Simulation summary

According to binary-encounter-Bethe (BEB) theory on Hartree-Fock orbitals with an ωB97M-V threshold, gaseous GaCl(OEt) (name: chloro(ethoxo)gallium) (remark: not checked against measurements) has a Maxwellian electron-impact ionization rate coefficient at T$_{e}$ = 2 eV of 2.6e-16 m³/s, a Maxwellian electron-impact ionization rate coefficient at T$_{e}$ = 3 eV of 2.2e-15 m³/s, a Maxwellian electron-impact ionization rate coefficient at T$_{e}$ = 5 eV of 1.5e-14 m³/s and a Maxwellian electron-impact ionization rate coefficient at T$_{e}$ = 10 eV of 8.1e-14 m³/s. At the binary-encounter-Bethe (BEB) theory on Hartree-Fock orbitals with an ωB97M-V threshold level, gaseous Y(SiH3)3 (name: tris(silyl)yttrium) (remark: not checked against measurements; Hartree-Fock's electronic state may differ from DFT's) shows a Maxwellian electron-impact ionization rate coefficient at T$_{e}$ = 2 eV of 1.2e-15 m³/s, a Maxwellian electron-impact ionization rate coefficient at T$_{e}$ = 3 eV of 7.9e-15 m³/s, a Maxwellian electron-impact ionization rate coefficient at T$_{e}$ = 5 eV of 4.1e-14 m³/s and a Maxwellian electron-impact ionization rate coefficient at T$_{e}$ = 10 eV of 1.8e-13 m³/s. According to binary-encounter-Bethe (BEB) theory on Hartree-Fock orbitals with an ωB97M-V threshold, gaseous ZnHF (name: fluorohydridozinc) (remark: not checked against measurements) has a Maxwellian electron-impact ionization rate coefficient at T$_{e}$ = 2 eV of 2.9e-17 m³/s, a Maxwellian electron-impact ionization rate coefficient at T$_{e}$ = 3 eV of 3.6e-16 m³/s, a Maxwellian electron-impact ionization rate coefficient at T$_{e}$ = 5 eV of 3.2e-15 m³/s and a Maxwellian electron-impact ionization rate coefficient at T$_{e}$ = 10 eV of 2.1e-14 m³/s. At the binary-encounter-Bethe (BEB) theory on Hartree-Fock orbitals with an ωB97M-V threshold level, gaseous V(NH2)3 (name: triamidovanadium) (remark: not checked against measurements; Hartree-Fock's electronic state may differ from DFT's) shows a Maxwellian electron-impact ionization rate coefficient at T$_{e}$ = 2 eV of 4.8e-16 m³/s, a Maxwellian electron-impact ionization rate coefficient at T$_{e}$ = 3 eV of 3.1e-15 m³/s, a Maxwellian electron-impact ionization rate coefficient at T$_{e}$ = 5 eV of 1.7e-14 m³/s and a Maxwellian electron-impact ionization rate coefficient at T$_{e}$ = 10 eV of 8.3e-14 m³/s. According to binary-encounter-Bethe (BEB) theory on Hartree-Fock orbitals with an ωB97M-V threshold, gaseous AlMe3(C2H4) (name: (ethylene)trimethylaluminium) (remark: not checked against measurements) has a Maxwellian electron-impact ionization rate coefficient at T$_{e}$ = 2 eV of 5.3e-16 m³/s, a Maxwellian electron-impact ionization rate coefficient at T$_{e}$ = 3 eV of 4e-15 m³/s, a Maxwellian electron-impact ionization rate coefficient at T$_{e}$ = 5 eV of 2.5e-14 m³/s and a Maxwellian electron-impact ionization rate coefficient at T$_{e}$ = 10 eV of 1.3e-13 m³/s. According to binary-encounter-Bethe (BEB) theory on Hartree-Fock orbitals with an ωB97M-V threshold, gaseous InOBr (name: bromooxoindium) (remark: not checked against measurements) has a Maxwellian electron-impact ionization rate coefficient at T$_{e}$ = 2 eV of 3.4e-16 m³/s, a Maxwellian electron-impact ionization rate coefficient at T$_{e}$ = 3 eV of 2.5e-15 m³/s, a Maxwellian electron-impact ionization rate coefficient at T$_{e}$ = 5 eV of 1.5e-14 m³/s and a Maxwellian electron-impact ionization rate coefficient at T$_{e}$ = 10 eV of 7.2e-14 m³/s. At the binary-encounter-Bethe (BEB) theory on Hartree-Fock orbitals with an ωB97M-V threshold level, gaseous AlFCl2 (name: dichlorofluoroaluminium) (remark: not checked against measurements) shows a Maxwellian electron-impact ionization rate coefficient at T$_{e}$ = 2 eV of 8.4e-17 m³/s, a Maxwellian electron-impact ionization rate coefficient at T$_{e}$ = 3 eV of 1e-15 m³/s, a Maxwellian electron-impact ionization rate coefficient at T$_{e}$ = 5 eV of 8.9e-15 m³/s and a Maxwellian electron-impact ionization rate coefficient at T$_{e}$ = 10 eV of 5.5e-14 m³/s. According to binary-encounter-Bethe (BEB) theory on Hartree-Fock orbitals with an ωB97M-V threshold, gaseous GaMe2(tBu) (name: (tert-butyl)dimethylgallium) (remark: not checked against measurements) has a Maxwellian electron-impact ionization rate coefficient at T$_{e}$ = 2 eV of 5e-16 m³/s, a Maxwellian electron-impact ionization rate coefficient at T$_{e}$ = 3 eV of 3.8e-15 m³/s, a Maxwellian electron-impact ionization rate coefficient at T$_{e}$ = 5 eV of 2.5e-14 m³/s and a Maxwellian electron-impact ionization rate coefficient at T$_{e}$ = 10 eV of 1.3e-13 m³/s. At the binary-encounter-Bethe (BEB) theory on Hartree-Fock orbitals with an ωB97M-V threshold level, gaseous MnI(CO) (name: carbonyliodomanganese) (remark: not checked against measurements; Hartree-Fock's electronic state may differ from DFT's) shows a Maxwellian electron-impact ionization rate coefficient at T$_{e}$ = 2 eV of 6.1e-16 m³/s, a Maxwellian electron-impact ionization rate coefficient at T$_{e}$ = 3 eV of 3.9e-15 m³/s, a Maxwellian electron-impact ionization rate coefficient at T$_{e}$ = 5 eV of 2.1e-14 m³/s and a Maxwellian electron-impact ionization rate coefficient at T$_{e}$ = 10 eV of 9e-14 m³/s. According to binary-encounter-Bethe (BEB) theory on Hartree-Fock orbitals with an ωB97M-V threshold, gaseous Mo(OH) (name: hydroxomolybdenum) (remark: not checked against measurements; Hartree-Fock's electronic state may differ from DFT's) has a Maxwellian electron-impact ionization rate coefficient at T$_{e}$ = 2 eV of 6.3e-16 m³/s, a Maxwellian electron-impact ionization rate coefficient at T$_{e}$ = 3 eV of 3.4e-15 m³/s, a Maxwellian electron-impact ionization rate coefficient at T$_{e}$ = 5 eV of 1.6e-14 m³/s and a Maxwellian electron-impact ionization rate coefficient at T$_{e}$ = 10 eV of 6.4e-14 m³/s. At the binary-encounter-Bethe (BEB) theory on Hartree-Fock orbitals with an ωB97M-V threshold level, gaseous BMe2(OSiH3) (name: dimethyl(siloxy)borane) (remark: not checked against measurements) shows a Maxwellian electron-impact ionization rate coefficient at T$_{e}$ = 2 eV of 1.6e-16 m³/s, a Maxwellian electron-impact ionization rate coefficient at T$_{e}$ = 3 eV of 1.7e-15 m³/s, a Maxwellian electron-impact ionization rate coefficient at T$_{e}$ = 5 eV of 1.3e-14 m³/s and a Maxwellian electron-impact ionization rate coefficient at T$_{e}$ = 10 eV of 8e-14 m³/s. At the binary-encounter-Bethe (BEB) theory on Hartree-Fock orbitals with an ωB97M-V threshold level, gaseous SnMe3(OMe) (name: methoxotrimethyltin) (remark: not checked against measurements) shows a Maxwellian electron-impact ionization rate coefficient at T$_{e}$ = 2 eV of 3.7e-16 m³/s, a Maxwellian electron-impact ionization rate coefficient at T$_{e}$ = 3 eV of 3e-15 m³/s, a Maxwellian electron-impact ionization rate coefficient at T$_{e}$ = 5 eV of 2.1e-14 m³/s and a Maxwellian electron-impact ionization rate coefficient at T$_{e}$ = 10 eV of 1.1e-13 m³/s. At the binary-encounter-Bethe (BEB) theory on Hartree-Fock orbitals with an ωB97M-V threshold level, gaseous Ge(vinyl) (name: vinylgermanium) (remark: not checked against measurements) shows a Maxwellian electron-impact ionization rate coefficient at T$_{e}$ = 2 eV of 1.1e-15 m³/s, a Maxwellian electron-impact ionization rate coefficient at T$_{e}$ = 3 eV of 5.2e-15 m³/s, a Maxwellian electron-impact ionization rate coefficient at T$_{e}$ = 5 eV of 2.2e-14 m³/s and a Maxwellian electron-impact ionization rate coefficient at T$_{e}$ = 10 eV of 8.5e-14 m³/s. According to binary-encounter-Bethe (BEB) theory on Hartree-Fock orbitals with an ωB97M-V threshold, gaseous ReMe (name: methylrhenium) (remark: not checked against measurements; Hartree-Fock's electronic state may differ from DFT's) has a Maxwellian electron-impact ionization rate coefficient at T$_{e}$ = 2 eV of 8.2e-16 m³/s, a Maxwellian electron-impact ionization rate coefficient at T$_{e}$ = 3 eV of 4.3e-15 m³/s, a Maxwellian electron-impact ionization rate coefficient at T$_{e}$ = 5 eV of 2e-14 m³/s and a Maxwellian electron-impact ionization rate coefficient at T$_{e}$ = 10 eV of 8e-14 m³/s. According to binary-encounter-Bethe (BEB) theory on Hartree-Fock orbitals with an ωB97M-V threshold, gaseous Ni(dmap)2 (name: bis(1-dimethylamino-2-propoxo)nickel) (remark: not checked against measurements; Hartree-Fock's electronic state may differ from DFT's) has a Maxwellian electron-impact ionization rate coefficient at T$_{e}$ = 2 eV of 9.9e-16 m³/s, a Maxwellian electron-impact ionization rate coefficient at T$_{e}$ = 3 eV of 6.3e-15 m³/s, a Maxwellian electron-impact ionization rate coefficient at T$_{e}$ = 5 eV of 3.8e-14 m³/s and a Maxwellian electron-impact ionization rate coefficient at T$_{e}$ = 10 eV of 2.1e-13 m³/s. According to binary-encounter-Bethe (BEB) theory on Hartree-Fock orbitals with an ωB97M-V threshold, gaseous ScCl2(NEtMe) (name: dichloro(ethylmethylamido)scandium) (remark: not checked against measurements; Hartree-Fock's electronic state may differ from DFT's) has a Maxwellian electron-impact ionization rate coefficient at T$_{e}$ = 2 eV of 4.3e-16 m³/s, a Maxwellian electron-impact ionization rate coefficient at T$_{e}$ = 3 eV of 3.6e-15 m³/s, a Maxwellian electron-impact ionization rate coefficient at T$_{e}$ = 5 eV of 2.4e-14 m³/s and a Maxwellian electron-impact ionization rate coefficient at T$_{e}$ = 10 eV of 1.3e-13 m³/s. At the binary-encounter-Bethe (BEB) theory on Hartree-Fock orbitals with an ωB97M-V threshold level, gaseous CrO2 (name: chromium dioxide) (remark: not checked against measurements; its ionization threshold is unsure; Hartree-Fock's electronic state may differ from DFT's) shows a Maxwellian electron-impact ionization rate coefficient at T$_{e}$ = 2 eV of 5e-17 m³/s, a Maxwellian electron-impact ionization rate coefficient at T$_{e}$ = 3 eV of 5.3e-16 m³/s, a Maxwellian electron-impact ionization rate coefficient at T$_{e}$ = 5 eV of 4.4e-15 m³/s and a Maxwellian electron-impact ionization rate coefficient at T$_{e}$ = 10 eV of 2.8e-14 m³/s. According to binary-encounter-Bethe (BEB) theory on Hartree-Fock orbitals with an ωB97M-V threshold, gaseous GeH2(iPr) (name: dihydrido(isopropyl)germanium) (remark: not checked against measurements) has a Maxwellian electron-impact ionization rate coefficient at T$_{e}$ = 2 eV of 5.3e-16 m³/s, a Maxwellian electron-impact ionization rate coefficient at T$_{e}$ = 3 eV of 3.4e-15 m³/s, a Maxwellian electron-impact ionization rate coefficient at T$_{e}$ = 5 eV of 1.9e-14 m³/s and a Maxwellian electron-impact ionization rate coefficient at T$_{e}$ = 10 eV of 9.3e-14 m³/s. At the binary-encounter-Bethe (BEB) theory on Hartree-Fock orbitals with an ωB97M-V threshold level, gaseous TaCl4(OSiH3) (name: tetrachloro(siloxo)tantalum) (remark: not checked against measurements; Hartree-Fock's electronic state may differ from DFT's) shows a Maxwellian electron-impact ionization rate coefficient at T$_{e}$ = 2 eV of 2.4e-16 m³/s, a Maxwellian electron-impact ionization rate coefficient at T$_{e}$ = 3 eV of 2.7e-15 m³/s, a Maxwellian electron-impact ionization rate coefficient at T$_{e}$ = 5 eV of 2.2e-14 m³/s and a Maxwellian electron-impact ionization rate coefficient at T$_{e}$ = 10 eV of 1.3e-13 m³/s. At the binary-encounter-Bethe (BEB) theory on Hartree-Fock orbitals with an ωB97M-V threshold level, gaseous HN3 (name: hydrazoic acid) (remark: not checked against measurements) shows a Maxwellian electron-impact ionization rate coefficient at T$_{e}$ = 2 eV of 7.4e-17 m³/s, a Maxwellian electron-impact ionization rate coefficient at T$_{e}$ = 3 eV of 6.6e-16 m³/s, a Maxwellian electron-impact ionization rate coefficient at T$_{e}$ = 5 eV of 4.7e-15 m³/s and a Maxwellian electron-impact ionization rate coefficient at T$_{e}$ = 10 eV of 2.7e-14 m³/s. At the binary-encounter-Bethe (BEB) theory on Hartree-Fock orbitals with an ωB97M-V threshold level, gaseous TaBr5 (name: tantalum pentabromide) (remark: not checked against measurements; Hartree-Fock's electronic state may differ from DFT's) shows a Maxwellian electron-impact ionization rate coefficient at T$_{e}$ = 2 eV of 5.8e-16 m³/s, a Maxwellian electron-impact ionization rate coefficient at T$_{e}$ = 3 eV of 5.2e-15 m³/s, a Maxwellian electron-impact ionization rate coefficient at T$_{e}$ = 5 eV of 3.5e-14 m³/s and a Maxwellian electron-impact ionization rate coefficient at T$_{e}$ = 10 eV of 1.7e-13 m³/s. At the binary-encounter-Bethe (BEB) theory on Hartree-Fock orbitals with an ωB97M-V threshold level, gaseous EtCOOH (name: propionic acid) (remark: not checked against measurements) shows a Maxwellian electron-impact ionization rate coefficient at T$_{e}$ = 2 eV of 8.9e-17 m³/s, a Maxwellian electron-impact ionization rate coefficient at T$_{e}$ = 3 eV of 9.6e-16 m³/s, a Maxwellian electron-impact ionization rate coefficient at T$_{e}$ = 5 eV of 8.1e-15 m³/s and a Maxwellian electron-impact ionization rate coefficient at T$_{e}$ = 10 eV of 5.2e-14 m³/s. At the binary-encounter-Bethe (BEB) theory on Hartree-Fock orbitals with an ωB97M-V threshold level, gaseous HfF2(NH3) (name: amminedifluorohafnium) (remark: not checked against measurements; Hartree-Fock's electronic state may differ from DFT's; the spin-orbit correction may lower a closed shell slightly too much) shows a Maxwellian electron-impact ionization rate coefficient at T$_{e}$ = 2 eV of 2e-15 m³/s, a Maxwellian electron-impact ionization rate coefficient at T$_{e}$ = 3 eV of 7.7e-15 m³/s, a Maxwellian electron-impact ionization rate coefficient at T$_{e}$ = 5 eV of 2.7e-14 m³/s and a Maxwellian electron-impact ionization rate coefficient at T$_{e}$ = 10 eV of 8.8e-14 m³/s. At the binary-encounter-Bethe (BEB) theory on Hartree-Fock orbitals with an ωB97M-V threshold level, gaseous NiPr (name: isopropylnitrene) (remark: not checked against measurements) shows a Maxwellian electron-impact ionization rate coefficient at T$_{e}$ = 2 eV of 1.3e-16 m³/s, a Maxwellian electron-impact ionization rate coefficient at T$_{e}$ = 3 eV of 1.2e-15 m³/s, a Maxwellian electron-impact ionization rate coefficient at T$_{e}$ = 5 eV of 9.4e-15 m³/s and a Maxwellian electron-impact ionization rate coefficient at T$_{e}$ = 10 eV of 5.7e-14 m³/s.